Simulation summary

crystal & theory & remark & result \\
\hline
single indium adatom at an A-type step, with its square microfacet, on Zn(0001) & PBEsol & the same calculation in r2SCAN+rVV10 missed its lab check on barriers & energy barrier for hops parallel to the step, at its lower edge 0.072 eV; step-descent barrier by hopping, from the upper step edge 0.153 eV; descent saddle-point energy for the exchange mechanism, relative to the upper-edge adsorption site 0.144 eV \\
isolated W(ads) at step B (triangular microfacet) of Ir(111) & r2SCAN+rVV10 & this method missed its lab check on barriers; the search for paths was incomplete; the adatom is metastable, as it's lower once it enters or rearranges the surface; a saddle lies slightly off the traced path; the program warned about an electronic state & energy barrier for hops parallel to the step, at its lower edge 1.037 eV \\
W/Pd(100), single adatom at a close-packed step & PBEsol & the same calculation in r2SCAN+rVV10 missed its lab check on barriers; the adatom is metastable, as it's lower once it enters or rearranges the surface & energy barrier for hops parallel to the step, at its lower edge 1.161 eV \\
Ta/Nb(110), single adatom at a close-packed step & r2SCAN+rVV10 & this method missed its lab check on barriers; the slab's magnetism may be an artefact & energy barrier for hops parallel to the step, at its lower edge 0.451 eV; step-descent barrier by hopping, from the upper step edge 1.820 eV; descent saddle-point energy for the exchange mechanism, relative to the upper-edge adsorption site 0.192 eV \\